According to PBEsol on rescaled r2SCAN geometries, brittle cleavage along a (100) sheet of Ga solutes occupying Mo lattice sites in Mo (molybdenum) (Im-3m) (2.52 Ga atoms/nm² (1 per 4 primitive surface cells), charge-neutral supercell, cleaved between atomic layers 1.58 Å apart) (remark: the same calculation in r2SCAN missed its lab check; may be of another magnetic state) has a change in relaxed work of separation per Ga atom (bulk-to-surface segregation energy, negative if embrittling) of -1.85 eV and a relative change in relaxed cleavage energy compared with the pristine crystal of -10.7 %.